## melt-quenched amorphous InGaZnO4 (quench rate 3 K/ps), O atom (bonded to 1 In, 1 Ga and 1 Zn at 1.79 to 2.10 Å), defect-free, quenched sample 3
r²SCAN results
remark: such values missed their lab check; a learned potential made the glass
oxygen-17 quadrupolar coupling C_Q: 4.69 MHz
EFG asymmetry parameter η: 0.47